* clean Al(111), band of the antisymmetric deformation of CH3 bonded to Si (mixed with the antisymmetric deformation of CH3 bonded to Al; 4 modes per cell) at the reacting site after the step SiMe3* → SiMe2* + Me* (earlier: SiMe3(NMe2) dissociates at its bond to NMe2), cell area 1.1 nm²: r²SCAN+rVV10 (remark: such values missed their lab check in r2SCAN+rVV10; the product may have lower forms) intensity-weighted harmonic frequency ΣI_iω_i/ΣI_i 1437 cm^-1, harmonic wavenumber with deuterium substituted for hydrogen 1038 cm^-1
* amorphous SiO2 on amorphous InGaZnO4 (model 2), Si atom (bonded to 3 O at 1.59 Å and 1 H at 1.64 Å; bonded to the added H; 5.7 Å into the amorphous SiO2 from the interface) at an O vacancy with added H (charge +1; 5.7 Å into the amorphous SiO2 from the interface) in a stack: r²SCAN ΔSCF on HSE06 geometries (remark: atoms' shifts narrowly missed their lab check; one small model of the interface; a final state kept from drawing electrons into an empty level; the frozen core made Si's shifts 12% too large in test molecules) defect-induced shift in the Si 2p binding energy of the same atom 1.52 eV
* gas-phase protolysis Ni(acac)2 + HN(CH3)2 → Ni(N(CH3)2)(acac) + Hacac, Hacac: acetylacetone (enol), acac: acetylacetonate: ωB97X-D3(BJ) (remark: a ground state's spin is unsure) change in entropy from reactants to products at 298 K and 1 bar 16.2 J/(mol K), ZPE contribution to the enthalpy of reaction -2.3 kJ/mol
* 2H-MoSe2, potassium on the molybdenum site: DD-RSH-CAM shortest K–Se bond length, q = +1 2.75 Å, off-center distance of the K dopant, charge state +1 0.67 Å, shortest K–Se bond length, q = 0 2.75 Å, off-center distance of the K dopant, charge state 0 0.48 Å, shortest K–Se bond length, q = -1 2.79 Å, off-center distance of the K dopant, charge state -1 0.04 Å
* beta-Ga2O3 [C2/m], beryllium on the gallium site neighboring iron on the gallium site, lowest-energy configuration for each charge state: DD-r²SCAN (remark: the supercell may bias an open shell's anisotropy; not checked against measurements) lowest eigenvalue of the elastic dipole tensor in charge state 0 (positive for lattice expansion) -11.4 eV, middle principal value of the elastic dipole tensor P_ij at q = 0 (positive = expands the crystal) -7.2 eV, largest eigenvalue of the defect force-dipole tensor at charge 0 (positive when the defect expands the lattice) -0.6 eV
* protolytic elimination of CH4 from Al(CH3O)(CH3)Cl + CH3OH to form Al(CH3O)2Cl in the gas phase: transition-state theory with Eckart tunneling on CCSD(T)//ωB97X-D3(BJ) (remark: the same calculation in ωB97M-V missed its lab check on rates; overstated, as the saddle lies below the reactants) log10 rate constant (cm3 molecule-1 s-1, 100 °C, high-P limit) -13.6, log10 rate constant (cm3 molecule-1 s-1, 200 °C, high-P limit) -13.8, log10 rate constant (cm3 molecule-1 s-1, 300 °C, high-P limit) -13.9, log10 rate constant (cm3 molecule-1 s-1, 400 °C, high-P limit) -14.0
* bare Rh(111), ordered monolayer of the thiol C11H25NS (R-SH → RS* + ½ H2, R = 11-aminoundecyl), 5.36 molecules per nm², 1 per cell: rev-vdW-DF2 (remark: this kind of calculation missed its lab check; such changes were mostly too negative) WF shift vs. uncoated substrate -2.23 eV
* bare (100)-oriented germanium surface with asymmetric dimers in a primitive (2×2) pattern, C atom (bonded to 3 H and C) of intact adsorbed EtCOOH, 0.78 nm⁻² coverage: r²SCAN ΔSCF on r²SCAN+rVV10 geometries E_B(C 1s) (adsorbate-free surface E_vac = 0, calibrated to one experimental line) 290.19 eV
* single Zn adatom at a square-microfacet (A-type) step on the Au(111) surface: RPBE E(step foot) − E(terrace) -0.554 eV
* alpha-Al2O3 [R-3c], interstitial Ir, in its lowest form at each charge: HSE06 (remark: the same atoms are lower as another defect; not checked against measurements) charge-state transition level (+3/+2) referenced to the VBM 4.24 eV, shift per unit pressure of the (+3/+2) defect level measured from the valence band edge, E_T − E_V -5 meV/GPa, pressure coefficient of the energy separation from the (+3/+2) level up to the CBM 56 meV/GPa
* monoclinic HfO2, nitrogen on the oxygen site neighboring an oxygen monovacancy, O sites with 3 Hf ligands, mean bond length 2.08 Å, and 3 Hf ligands, mean bond length 2.08 Å, net spin moment 1 μB when the charge is +2 and 0 μB when it is +1, metastable geometry at charge +1: r2SCAN (remark: one charge is never the lowest (negative U); such barriers missed their lab check, and real ones can be far lower) classical barrier for electron capture at charge state +2 (configuration-coordinate diagram) 1.30 eV, activation barrier for capture of an electron at charge +2, Marcus model 1.28 eV
* amorphous In-Ga oxide (In:Ga = 2:1), Ga atom (bonded to 5 O; 3.98 Å from the defect) at an O vacancy (charge +2; the missing O was bonded to 4 In; nearest metals In at 2.2 Å, In at 2.3 Å, In at 2.3 Å, In at 2.5 Å and In at 3.6 Å): r2SCAN (remark: not checked against measurements; a learned potential made the glass; without the cell's charged background, about 0.2 eV higher per unit of positive charge; with the core hole its sign may differ) initial-state contribution to the Ga 1s binding energy shift from the average over Ga atoms in the defect-free film 0.22 eV, change in the atom's initial-state Ga 1s binding energy on introducing the defect 0.30 eV
* first transition state in the aqueous oxidation of the Si-Ge bond of Si(OH)-Ge at a corner of a ten-atom cage cut from silicon and capped with H, as on a (111) face, with Si elsewhere (a cluster model of SiGe) by H2O2, 3 further explicit waters, etchant at 1 mol/L, multistep oxidation; at this point: Si-O forms and H transfer: ωB97M-V/SMD//B3LYP-D4 Si-Ge WBO (bond to leaving group) 0.76, IAO-derived charge of the silicon center 0.71 e, IAO atomic charge on the departing Ge atom -0.10 e, Wiberg index for the partially formed Si-O bond 0.32
* entrance-channel complex of the gas-phase ReCl5 + H2O2 → Re(OOH)Cl4 + HCl protolysis, spin multiplicity 3: ωB97X-D3(BJ) length of the Re–Cl bond that is cleaved in the reaction 2.34 Å, bond order (Mayer) of the Re–Cl bond broken on going from reactants to products 0.92, length of the H–O bond that is cleaved in the reaction 0.99 Å, bond order (Mayer) of the H–O bond broken on going from reactants to products 0.92, r_Re–O (bond formed during the reaction) 2.28 Å, Mayer bond order of the new Re–O bond made by the reaction 0.37
* B substituting for Si at the metastable coincidence interface between tetragonal MoSi2(110) and O-terminated α-quartz SiO2(0001), substituting for Si 2.5 Å from the interface plane, one solute atom per 1.59 nm², matched at 9:7 surface cells, rotated by 19°, SiO2 strained by 4.4% and 4%: r2SCAN (remark: not checked against measurements; an idealized interface, with no sites tried inside the SiO2; the partner has distorted; the clean interface may be only metastable; the host has moments that may be an artifact; the solute relaxes over 1 Å off that site) solute segregation energy, referenced to a substitutional site in bulk MoSi2 (negative values favour segregation) -0.73 eV
* amorphous In-Ga-Zn oxide (In:Ga:Zn = 1:1:4), O atom (bonded to 2 In, 1 Ga and 1 Zn; 2.92 Å from the defect) at an O vacancy (charge 0; the missing O was bonded to 2 In and 2 Zn; nearest metals In at 1.5 Å, Zn at 1.8 Å, Zn at 2.2 Å, Ga at 3.0 Å and In at 3.1 Å): r2SCAN (remark: not checked against measurements; a learned potential made the glass; with the core hole its sign may differ) initial-state contribution to the O 1s binding energy shift from the average over O atoms in the defect-free film 0.24 eV, change in the atom's initial-state O 1s binding energy on introducing the defect 0.23 eV
* breaking of the Si-N bond by HF2⁻(aq) in SiN_x modeled as the cluster SiF3-NHSi(NH2)3, 3 additional explicit H₂O, etchant at 1 mol L⁻¹, associative reaction path: r²SCAN-D4/SMD//B3LYP-D4 (remark: this method missed its lab check; another path, with a much lower barrier, may be taken instead; ωB97M-V's Si-N barriers are far below those from measured etch rates) ΔG‡(25 °C, largest rise from reactants or any earlier minimum) 38.2 kJ/mol, log10 of the Eyring rate constant per bond (s⁻¹) at 25 °C and 1 M etchant 6.1
* clean GaAs(001)-c(4×4)α, reaction H2O(g) → OH* + H* (dissociative adsorption; OH goes to the Ga atom and H to the As atom) at the two atoms of one dimer (bare Ga and bare As), the dimer is the middle one of its block, 1.28 nm² cell: transition-state theory on r²SCAN+rVV10 (remark: this method missed its lab check on barriers) log10(rate/s⁻¹) per free site from the gas at 1 Torr, 400 °C -1.7, log10(rate/s⁻¹) per free site from the gas at 1 Torr, 550 °C -0.9, log10(rate/s⁻¹) per free site from the gas at 1 Torr, 700 °C -0.3, log10[k(400 °C)/s⁻¹], starting from the adsorbed state 3.0, log10[k(550 °C)/s⁻¹], starting from the adsorbed state 4.7, log10[k(700 °C)/s⁻¹], starting from the adsorbed state 5.8
* diamond cubic Si [Fd-3m], substitutional gold neighboring substitutional indium, lowest-energy configuration for each charge state: HSE06 relaxation volume ΔV_rel of the +1 charge state, Fermi energy at the valence band edge 14.3 Å³, trace of the relaxation volume tensor for q = +1, E_F at the CBM 11.5 Å³, minimum dE_f/dε over defect orientations for biaxial tensile strain in the (001) plane, q = +1, E_F at the VBM -147 meV/%, maximum dE_f/dε over defect orientations for biaxial tensile strain in the (001) plane, q = +1, E_F at the VBM -92 meV/%, strain derivative of the defect formation energy for uniaxial stress along [110] (tensile strain positive), charge state +1, E_F at the VBM, minimum over defect orientations -129 meV/%, maximum strain derivative of the defect formation energy over orientations, uniaxial tension along [110], charge state +1, Fermi level at the VBM -9 meV/%
* ZrHfO4 [Pc], fluorine on the oxygen site neighboring nitrogen on the oxygen site, polar orthorhombic phase, Hf and Zr in alternate (001) planes, charge -1, spin 1/2, on the O site with 1 Hf and 2 Zr at a mean 2.11 Å and the O site with 2 Hf and 2 Zr at a mean 2.19 Å, about C1 symmetry, nucleus: F with 2 Zr at 2.17 to 2.33 Å and 1 Hf at 2.25 Å, part of the defect, 2.17 Å from the atom with the most spin: PBEsol on HSE06 geometries (remark: in a test radical the isotropic part was over 25% off the all-electron value) a_iso(¹⁹F) -1.89 MHz, anisotropic hf coupling A_aniso of ¹⁹F (A∥ = A_iso + 2A_aniso) 7.15 MHz
* CH2CH(CH2)O/Ir(100): r²SCAN+rVV10//rev-vdW-DF2 (remark: the same calculation in rev-vdW-DF2 missed its lab check) formation energy E_f with respect to gaseous CH4, H2O and H2 1.85 eV
* reaction chd* → cyclo[CH2CHCHCHCHCH]* + H* on Ru(0001) precovered with 1.3 hfac per nm², 1.59 nm² cell, chd: 1,3-cyclohexadiene, hfac: hexafluoroacetylacetonate: rev-vdW-DF2 (remark: this method missed its lab check on clean surfaces' barriers; the clean surface's cell may differ in width) E_TS(covered) − E_TS(clean), both relative to the gas phase -0.25 eV
* rutile TiO2 [P42/mnm], Au on Ti's site, net spin 1 μB at charge -2 and 0 μB at charge -3, in a metastable form at charge -2: HISS (remark: depends on the cell's size; a lower state was found; this method missed its lab check) charge-state transition level (-2/-3) referenced to the VBM 3.27 eV, charge-state transition level (-2/-3) under the CBM 0.88 eV
* a-InGaO (In:Ga = 1:2), O atom (bonded to 2 In and 2 Ga; 3.12 Å from the defect) at an O vacancy holding two H (charge +2; as one H on metal and a hydroxyl; the missing O was bonded to 2 In and 1 Ga; nearest metals Ga at 1.9 Å, In at 2.7 Å, Ga at 3.0 Å, Ga at 3.2 Å and In at 3.4 Å): r2SCAN (remark: such values missed their lab check; a learned potential made the glass) oxygen-17 quadrupolar coupling C_Q 3.14 MHz, electric-field-gradient (EFG) asymmetry η 0.36
* the gas-phase dissociative ionization e⁻ + Pt(vtms)(CO)2 → Pt(vtms)(CO) + CO⁺ + 2 e⁻, vtms: vinyltrimethylsilane: B2GP-PLYP-D3(BJ)//ωB97X-D3(BJ) (remark: not checked against measurements) E_th (thermochemical, 0 K) 15.41 eV
* interstitial C at the Σ7 (321)[-111] symmetric tilt grain boundary in bcc W, one C atom per 0.38 nm² of boundary, pulled along its normal at 0 K with the lateral lattice held, 60-site bicrystal 5.5 Å across at its narrowest with boundaries 13 Å apart: RPBE (remark: not checked against measurements) last normal stress before it first gives way 25.7 GPa
* clean Mo(110), band of the wag of H bonded to Mo and Si (one mode per cell) at the reacting site before the step SiH2* → SiH* + H* (earlier: SiH4 dissociates at its bond to H, then the fragment gives H to the face), cell area 1.1 nm²: PBEsol (remark: such values missed their lab check in r2SCAN+rVV10) harmonic normal-mode frequency 261 cm^-1
* amorphous In-Zn oxide (In:Zn = 2:1), In atom (bonded to 5 O; 2.74 Å from the defect) at interstitial H (charge -1; as a hydroxyl; nearest metals Zn at 2.1 Å, Zn at 2.4 Å, In at 2.7 Å, In at 2.8 Å and In at 2.9 Å): LAK on r²SCAN geometries (remark: such values missed their lab check, which had only other elements; a learned potential made the glass; it may ionize in a larger cell; metals trap two of the electrons, and in HSE06 such forms are almost never as stable as charge +1) ¹¹⁵In NMR quadrupolar coupling parameter C_Q -242 MHz
* shorted capacitor of wurtzite Al0.67Sc0.33N (0001) on Pt(111) and under Nb-ended NbN(111), 8 cation planes thick, ordered alloy with zigzag chains of the rarer cation, fcc Pt and rock-salt NbN strained to fit the film, abrupt single-domain model, polarized away from the top interface: PBEsol on r²SCAN+rVV10 geometries (remark: not checked against measurements; the top electrode is strained by up to 5.0%) out-of-plane electric field E_z inside the film (negative if antiparallel to P) 5.2 MV/cm
* HfN [Fm-3m], vacancy-assisted germanium migration, Hf-site substitutional–vacancy pair, vacancy also on the Hf site: RPBE on r²SCAN geometries (remark: not checked against measurements) binding energy of the solute–vacancy pair (positive values mean binding) 0.06 eV
* the reaction SiH3CH3* → CH3* + SiH3* on Si-terminated tetragonal MoSi2(112) precovered with 19.4 Mo per nm², 1.24 nm² cell: harmonic transition-state theory on optB88-vdW//rev-vdW-DF2 (remark: the same calculation in rev-vdW-DF2 missed its lab check on clean surfaces' barriers; the surface itself rearranges; the layer rearranges into a lower form than its reference; an adsorbed state may be short-lived) 300 °C reverse rate constant per site at unit coverages, log10(k/s⁻¹) -0.6
* HfSiO4 [I41/amd], lanthanum on the hafnium site neighboring phosphorus on the silicon site, charge -2, atom: Si with 4 O at 1.67 to 1.71 Å and 1 P at 2.30 Å, 2.3 Å from the defect: r²SCAN ΔSCF (remark: such values missed their lab check; the frozen core may make Si's shifts 10 to 20% too large) Si 2p core-level shift relative to the perfect crystal -0.82 eV, initial-state contribution to the Si 2p core-level shift relative to the perfect crystal -0.48 eV, screening contribution to the Si 2p binding-energy shift with respect to the pristine crystal -0.34 eV